HfSSe (space group P2/m, no. 10), 2D sheet, 1 layer thick
functional: SevenNet-0+D3(BJ) (machine-learned potential)
cleavage energy: 0.43 J/m²

Hf3SnSe8 (space group P-3m1), sheet, 2 layers
functional: LDA
cleavage energy: 0.30 J/m²

SiH (space group P-3m1, no. 164), 2D sheet, 2-layer-thick film
functional: LDA
cleavage energy: 0.15 J/m²

WMo3S8 (space group Cm, no. 8), 2D sheet, 2-layer-thick film
functional: PBE+D3(BJ)
cleavage energy: 0.56 J/m²

PdNb2O3S3 (space group Cm, no. 8), 2D sheet, 2-layer-thick film
functional: PBE+D3(BJ)
cleavage energy: 0.45 J/m²

BiSbTe3 (space group P2/m, no. 10), 2D sheet, 2-layer-thick film
functional: r2SCAN+rVV10+SOC
remark: doubtful: it includes the strain energy of another functional's geometry
cleavage energy: 0.30 J/m²

SnSTe (space group P3m1, no. 156), 2D sheet, 3-layer-thick film
functional: r2SCAN+D3(BJ)
cleavage energy: 0.33 J/m²

SnPtS4 (space group C2/m, no. 12), 2D sheet, 2-layer-thick film
functional: r2SCAN+D3(BJ)
cleavage energy: 0.34 J/m²

Sn2SSe (space group Pmc21), sheet, 1 layer
functional: rev-vdW-DF2
remark: doubtful
cleavage energy: 0.50 J/m²

Si3H (space group P-3m1), sheet, 2 layers
functional: rev-vdW-DF2
cleavage energy: 0.22 J/m²

α-GeSe (space group Pnma), sheet, 1 layer
functional: rev-vdW-DF2
remark: doubtful
cleavage energy: 0.46 J/m²

In2TeSe (space group R3m, no. 160), 2D sheet, 1 layer thick
functional: PBE+D3(BJ)
cleavage energy: 0.32 J/m²